r2SCAN predicts that an ordered Cd0.2Hg0.4Zn0.4Se(11-20) slab (R3m) (thickness t = 8.4 Å) has an IP of 5.82 eV. LDA predicts that the (11-20) surface of KICl2 (P63/mmc) (7.5 Å film) has an IP of 5.55 eV. r2SCAN+D3(BJ) gives a 2D sheet of ordered W0.5Mo0.5S1.5Te0.5 (Cm) (1 ML) (remark: doubtful) an IP of 6.06 eV. rVV10 predicts that a 2D sheet of In3SeF7 (P3m1) (2 ML) (remark: doubtful) has an IP of 7.05 eV. r2SCAN predicts that the (110) surface of CaMgF4 (C2/c) (9.6 Å film) has an IP of 7.60 eV. r2SCAN gives a Li2CaAg2P2(11-20) slab (R-3m) (thickness t = 10.6 Å) an IP of 4.27 eV. r2SCAN predicts that a neutral O vacancy defect (Vac_{O}) (site 2 of 3) in a sheet of CuGeO3 (supercell size: 30 atoms) (remark: not the ground state; doubtful) has an IP of 6.49 eV. HLE16 predicts that a 2D sheet of ZrTeS4 has an IP of 7.73 eV. r2SCAN+rVV10 gives a HgZn2Se2Te(11-20) slab (P3m1) (thickness t = 4.2 Å) an IP of 5.75 eV. mTASK predicts that a MgS2(001) slab (Pa-3) (thickness t = 6.1 Å) has an IP of 5.91 eV. HSEsol gives a SrRuAlO6(11-20) slab (P312) (thickness t = 5.0 Å) (remark: doubtful: this k-mesh is coarse for a metal) an IP of 7.05 eV. HSE06 predicts that a LiRuO3(001) slab (Pnma) (thickness t = 7.5 Å) has an IP of 6.17 eV. HSE06@PBE predicts that the (100) surface of CdSeO4 (Pmn21) (6.6 Å film) has an IP of 9.13 eV. HSE06 predicts that the (100) surface of ZnAlNO (Pca21) (11.0 Å film) has an IP of 6.19 eV. SCAN gives a 2D sheet of SnInS2Br (P21/m) (1 ML) an IP of 6.44 eV. r2SCAN+D4 predicts that a sheet of BiSb3S2Te4 (Pm) (2 layers) (remark: doubtful) has an IP of 4.86 eV.